* amorphous In-Ga oxide (In:Ga = 2:1), O atom (bonded to 1 In and 2 Ga at 1.88 to 2.14 Å), defect-free, quenched sample 7: r2SCAN with semicore states (remark: such values missed their lab check; a learned potential made the glass) quadrupole coupling C_Q of ¹⁷O 5.68 MHz
* amorphous Ga-Zn-O with Ga:Zn = 2:1, O atom (bonded to 1 Ga and 2 Zn; 3.64 Å from the defect) at interstitial H (charge -1; as a hydroxyl; nearest metals Ga at 2.4 Å, Ga at 2.4 Å, Ga at 2.7 Å, Zn at 2.8 Å and Ga at 3.1 Å): HSE06 on r2SCAN geometries (remark: such values missed their lab check; a learned potential made the glass; metals trap two of the electrons; includes a lasting rearrangement of the glass; the sign means little, as η is near 1) quadrupole coupling C_Q of ¹⁷O -4.63 MHz
* amorphous Ga2O3, O atom (bonded to 3 Ga at 1.82 to 2.01 Å), defect-free, quenched sample 7: r2SCAN with semicore states (remark: such values missed their lab check; a learned potential made the glass) quadrupole coupling C_Q of ¹⁷O 6.27 MHz
* amorphous In-Zn-O with In:Zn = 5:1, O atom (bonded to 4 In at 2.08 to 2.30 Å), defect-free, quenched sample 4: LAK on r2SCAN geometries (remark: such values missed their lab check; a learned potential made the glass) quadrupole coupling C_Q of ¹⁷O -2.40 MHz
* amorphous In-Ga oxide (In:Ga = 1:2), O atom (bonded to 3 Ga; 2.58 Å from the defect) at an O vacancy (charge +2; the missing O was bonded to 1 In and 2 Ga; nearest metals Ga at 2.0 Å, Ga at 2.3 Å, In at 2.5 Å, Ga at 2.9 Å and Ga at 3.1 Å): HSE06 on r2SCAN geometries (remark: such values missed their lab check; a learned potential made the glass) quadrupole coupling C_Q of ¹⁷O 6.07 MHz
* amorphous 1:3:2 indium-gallium-zinc oxide, O atom (bonded to 2 In, 1 Ga and 1 Zn; 2.91 Å from the defect) at an O vacancy with one H 2.1 Å away (charge -1; as H on metal; the missing O was bonded to 1 In, 1 Ga and 1 Zn; the metals nearest to the vacant site are Zn at 1.5 Å, Ga at 1.6 Å, In at 2.4 Å, Ga at 3.1 Å and Zn at 3.3 Å): LAK on r2SCAN geometries (remark: such values missed their lab check; a learned potential made the glass; the structure isn't a minimum in HSE06; metals trap two of the electrons, and in HSE06 such forms are almost never as stable as charge +1) quadrupole coupling C_Q of ¹⁷O 2.35 MHz
* amorphous Ga-Zn oxide (Ga:Zn = 1:2), O atom (bonded to 3 Ga at 1.81 to 2.03 Å), defect-free, quenched sample 5: r2SCAN with semicore states (remark: such values missed their lab check; a learned potential made the glass; the sign means little, as η is near 1) quadrupole coupling C_Q of ¹⁷O 4.06 MHz
* amorphous 1:4:1 indium-gallium-zinc oxide, O atom (bonded to 2 Ga and 1 Zn; 2.97 Å from the defect) at an O vacancy (charge 0; the missing O was bonded to 1 In, 2 Ga and 1 Zn; nearest metals Ga at 1.5 Å, Zn at 1.8 Å, In at 2.3 Å, Ga at 2.8 Å and Zn at 3.1 Å): DFT-r2SCAN (remark: such values missed their lab check; a learned potential made the glass) quadrupole coupling C_Q of ¹⁷O 4.87 MHz, field-gradient asymmetry η 0.32
* amorphous In-Zn-O with In:Zn = 2:1, O atom (bonded to 3 In and 1 Zn; 3.06 Å from the defect) at an O vacancy holding two H (charge 0; as two H on metals; the missing O was bonded to 3 In and 1 Zn; nearest metals In at 2.0 Å, In at 2.1 Å, In at 2.4 Å, Zn at 2.7 Å and In at 3.3 Å): LAK on r2SCAN geometries (remark: such values missed their lab check; a learned potential made the glass) quadrupole coupling C_Q of ¹⁷O -3.27 MHz
* amorphous In-Ga-O with In:Ga = 1:1, O atom (bonded to 3 Ga; 2.73 Å from the defect) at interstitial H (charge +1; as a hydroxyl; nearest metals Ga at 2.5 Å, In at 2.6 Å, In at 2.9 Å, Ga at 3.1 Å and Ga at 3.2 Å): HSE06 on r2SCAN geometries (remark: such values missed their lab check; a learned potential made the glass) quadrupole coupling C_Q of ¹⁷O 3.95 MHz
* low-density amorphous structure of InGaZnO<sub>4</sub> at 5.24 grams per cubic centimetre, O atom (of a hydroxyl; neighbours Zn at 2.00 Å (which has 4 O), Zn at 2.06 Å (4 O), Zn at 2.11 Å (4 O); H at 0.987 Å; 0.99 Å from the defect) at interstitial H (charge +1; as a hydroxyl; nearest metals Zn at 2.4 Å, Zn at 2.4 Å, Zn at 2.7 Å, In at 2.8 Å and Ga at 2.9 Å): HSE06 on r2SCAN geometries (remark: such values missed their lab check; a learned potential made the glass; includes a lasting rearrangement of the glass) quadrupole coupling C_Q of ¹⁷O -4.94 MHz, field-gradient asymmetry η 0.54
* amorphous In-Ga-Zn oxide (In:Ga:Zn = 3:2:1), O atom (bonded to 3 In and 1 Ga; 2.96 Å from the defect) at interstitial H (charge -1; as a hydroxyl; nearest metals Ga at 2.6 Å, In at 2.7 Å, In at 2.8 Å, In at 3.0 Å and In at 3.4 Å): DFT-r2SCAN (remark: such values missed their lab check; a learned potential made the glass; it may ionize in a larger cell; metals trap two of the electrons, and in HSE06 such forms are almost never as stable as charge +1) quadrupole coupling C_Q of ¹⁷O -2.32 MHz, field-gradient asymmetry η 0.69
* amorphous 1:2:1 indium-gallium-zinc oxide, O atom (bonded to 1 In and 2 Ga; 3.83 Å from the defect) at an O vacancy (charge +2; the missing O was bonded to 2 Ga and 1 Zn; nearest metals Ga at 1.9 Å, Zn at 2.3 Å, Ga at 2.6 Å, Zn at 3.2 Å and Zn at 3.2 Å): DFT-r2SCAN (remark: such values missed their lab check; a learned potential made the glass) quadrupole coupling C_Q of ¹⁷O 5.00 MHz, field-gradient asymmetry η 0.54
* amorphous In-Zn oxide (In:Zn = 1:3), O atom (bonded to 2 In and 2 Zn; 3.00 Å from the defect) at an O vacancy holding one H (charge +1; as H on metal; the missing O was bonded to 1 In and 3 Zn; nearest metals Zn at 2.0 Å, Zn at 2.1 Å, In at 2.4 Å, Zn at 2.8 Å and Zn at 3.4 Å): LAK on r2SCAN geometries (remark: such values missed their lab check; a learned potential made the glass) quadrupole coupling C_Q of ¹⁷O 1.32 MHz
* In<sub>2</sub>O<sub>3</sub> in the amorphous state, O atom (bonded to 4 In; 3.93 Å from the defect) at interstitial H (charge +1; as a hydroxyl; nearest metals In at 2.6 Å, In at 2.7 Å, In at 3.1 Å, In at 3.3 Å and In at 3.4 Å): HSE06 on r2SCAN geometries (remark: such values missed their lab check; a learned potential made the glass; includes a lasting rearrangement of the glass) quadrupole coupling C_Q of ¹⁷O -1.95 MHz
* amorphous 2:1:2 indium-gallium-zinc oxide, O atom (bonded to 2 In and 2 Zn; 3.03 Å from the defect) at an O vacancy with one H 3.2 Å away (charge -1; as H on metal; the missing O was bonded to 1 In, 1 Ga and 2 Zn; the metals nearest to the vacant site are Ga at 1.5 Å, In at 1.9 Å, Zn at 2.2 Å, In at 3.0 Å and In at 3.6 Å): LAK on r2SCAN geometries (remark: such values missed their lab check; a learned potential made the glass; metals trap two of the electrons, and in HSE06 such forms are almost never as stable as charge +1) quadrupole coupling C_Q of ¹⁷O -2.23 MHz
* amorphous Ga-Zn-O with Ga:Zn = 5:1, O atom (bonded to 1 Ga and 3 Zn; 3.82 Å from the defect) at an O vacancy (charge 0; the missing O was bonded to 1 Ga and 2 Zn; nearest metals Ga at 1.5 Å, Zn at 1.6 Å, Zn at 2.5 Å, Ga at 3.2 Å and Ga at 3.5 Å): HSE06 on r2SCAN geometries (remark: such values missed their lab check; a learned potential made the glass) quadrupole coupling C_Q of ¹⁷O 2.67 MHz
* amorphous 3:1:1 indium-gallium-zinc oxide, O atom (bonded to 4 In; 2.90 Å from the defect) at interstitial H (charge -1; as H on metal; nearest metals In at 1.8 Å, In at 2.3 Å, In at 2.7 Å, In at 3.0 Å and Ga at 3.2 Å): LAK on r2SCAN geometries (remark: such values missed their lab check; a learned potential made the glass; usually not the lowest form at this charge) quadrupole coupling C_Q of ¹⁷O 2.71 MHz
* amorphous In-Ga-O with In:Ga = 1:5, O atom (bonded to 1 In and 3 Ga at 1.91 to 2.55 Å), defect-free, quenched sample 5: r2SCAN with semicore states (remark: such values missed their lab check; a learned potential made the glass) quadrupole coupling C_Q of ¹⁷O 2.50 MHz
* amorphous In-Zn-O with In:Zn = 1:2, O atom (bonded to 3 In and 1 Zn at 2.05 to 2.18 Å), defect-free, quenched sample 5: LAK on r2SCAN geometries (remark: such values missed their lab check; a learned potential made the glass) quadrupole coupling C_Q of ¹⁷O 2.53 MHz
* amorphous 10:1:1 indium-gallium-zinc oxide, O atom (bonded to 3 In and 1 Zn at 2.03 to 2.21 Å), defect-free, quenched sample 7: r2SCAN with semicore states (remark: such values missed their lab check; a learned potential made the glass) quadrupole coupling C_Q of ¹⁷O 2.08 MHz
* amorphous In-Ga-Zn oxide (In:Ga:Zn = 2:3:1), O atom (bonded to 3 Ga; to 3 Ga and 1 Zn without the defect; 3.39 Å from the defect) at interstitial H (charge -1; as a hydroxyl; nearest metals In at 2.6 Å, Ga at 2.6 Å, In at 2.7 Å, Ga at 2.8 Å and In at 2.8 Å): DFT-r2SCAN (remark: such values missed their lab check; a learned potential made the glass; metals trap two of the electrons, and in HSE06 such forms are almost never as stable as charge +1; includes a lasting rearrangement of the glass) quadrupole coupling C_Q of ¹⁷O 4.71 MHz, field-gradient asymmetry η 0.47
* amorphous In-Zn-O with In:Zn = 1:1, O atom (bonded to 3 In and 1 Zn at 2.09 to 2.19 Å), defect-free, quenched sample 6: LAK on r2SCAN geometries (remark: such values missed their lab check; a learned potential made the glass) quadrupole coupling C_Q of ¹⁷O 1.18 MHz
* amorphous 2:1:1 indium-gallium-zinc oxide, O atom (bonded to 4 In at 2.14 to 2.58 Å), defect-free, quenched sample 8: r2SCAN with semicore states (remark: such values missed their lab check; a learned potential made the glass) quadrupole coupling C_Q of ¹⁷O 2.04 MHz
* amorphous 1:1:4 indium-gallium-zinc oxide, O atom (bonded to 3 Zn at 1.94 to 1.95 Å), defect-free, quenched sample 6: r2SCAN with semicore states (remark: such values missed their lab check; a learned potential made the glass; the sign means little, as η is near 1) quadrupole coupling C_Q of ¹⁷O 2.10 MHz
* amorphous In-Ga-Zn oxide (In:Ga:Zn = 1:1:2), O atom (bonded to 1 In, 1 Ga and 1 Zn; 3.75 Å from the defect) at interstitial H (charge -1; as H on metal; nearest metals Ga at 1.7 Å, Zn at 1.8 Å, Zn at 2.3 Å, Ga at 2.4 Å and Ga at 3.5 Å): LAK on r2SCAN geometries (remark: such values missed their lab check; a learned potential made the glass; usually not the lowest form at this charge) quadrupole coupling C_Q of ¹⁷O 4.24 MHz
* amorphous 2:1:3 indium-gallium-zinc oxide, O atom (neighbours Zn at 1.98 Å (which has 4 O), In at 2.08 Å (5 O), Zn at 2.28 Å (5 O), In at 2.30 Å (5 O); 2.66 Å from the defect) at interstitial H (charge -1; as H on metal; nearest metals Zn at 1.6 Å, In at 1.9 Å, In at 3.1 Å, In at 3.3 Å and Zn at 3.5 Å): DFT-r2SCAN (remark: such values missed their lab check; a learned potential made the glass; usually not the lowest form at this charge) quadrupole coupling C_Q of ¹⁷O 4.10 MHz, field-gradient asymmetry η 0.12
* amorphous Ga-Zn-O with Ga:Zn = 1:1, O atom (bonded to 4 Zn at 1.93 to 2.15 Å), defect-free, quenched sample 6: LAK on r2SCAN geometries (remark: such values missed their lab check; a learned potential made the glass) quadrupole coupling C_Q of ¹⁷O -3.27 MHz
* amorphous 1:3:6 indium-gallium-zinc oxide, O atom (bonded to 1 In and 2 Zn at 1.92 to 2.07 Å), defect-free, quenched sample 7: LAK on r2SCAN geometries (remark: such values missed their lab check; a learned potential made the glass) quadrupole coupling C_Q of ¹⁷O 3.52 MHz
* amorphous In-Ga-O with In:Ga = 3:1, O atom (bonded to 3 In and 1 Ga; 3.09 Å from the defect) at interstitial H (charge +1; as a hydroxyl; nearest metals Ga at 2.4 Å, In at 2.6 Å, In at 2.7 Å, In at 2.8 Å and In at 3.1 Å): LAK on r2SCAN geometries (remark: such values missed their lab check; a learned potential made the glass) quadrupole coupling C_Q of ¹⁷O -1.76 MHz